Calculated properties

Crystal; Case; Functional; Remark; Result
initially bare AlN(10-10), after adsorbing 3.2 HCl per nm²; reaction HCl(g) → HCl(surface, split or whole), 0.93 nm² cell; RPBE//r2SCAN+rVV10; not checked against measurements; "mean energy change of the reaction on going from zero to this coverage -2.90 eV; ΔE_r averaged over the coverage interval starting at 2.2 nm⁻² and ending at this coverage -2.59 eV"
Mo(100) + 10.1 F/nm² (adsorbed on the bare surface); reaction F(g) → F(surface), 0.79 nm² cell; RPBE//r2SCAN+rVV10; "r2SCAN+rVV10 missed its lab check; r2SCAN+rVV10's magnetism here may be an artefact"; mean energy change of the reaction on going from zero to this coverage -4.92 eV